Simulation summary

formula & space group & functional & magnetic moment per atom [Bohr magnetons per atom] \\
\hline
Pu(OH)2Br & P21/m & r²SCAN & 0.00 \\
trigonal TiMnGaC & P-3m1, no. 164 & r²SCAN & 0.00 \\
monoclinic Na2CeThSe4 & P2/m, no. 10 & r2SCAN+rVV10 & 0.00 \\
tetragonal Cr2Pd9Pt & P4/mmm, no. 123 & r²SCAN & 0.00 \\
K3Np2TiS6 & C2/m & r²SCAN & 0.75 \\
NbV2Pd9 & P4/mmm & r²SCAN & 0.30 \\
monoclinic SrLa2PuAs4 & P2/m, no. 10 & r2SCAN+rVV10 & 0.00 \\
Y3ScMg6 & P21/m & r²SCAN & 0.05 \\
cubic GeV4Se4S4 & F-43m, no. 216 & r²SCAN & 0.00 \\
orthorhombic Hf2Co3Pt3 & Pmmm, no. 47 & r²SCAN & 0.34 \\
tetragonal Sc3MnRu4 & P4/mmm, no. 123 & r²SCAN & 0.00 \\
triclinic NiVO3 & P-1, no. 2 & r2SCAN+U & 0.00 \\
tetragonal CaMn4Sn6 & I-42m, no. 121 & r²SCAN & 0.00 \\
monoclinic Ca2GdMoO6 & P21/c, no. 14 & r2SCAN+U & 0.80 \\
cubic Mn2TiSb & Fm-3m, no. 225 & r²SCAN & 1.27 \\
monoclinic Ni3Rh3Ir2 & C2/m, no. 12 & r²SCAN & 0.45 \\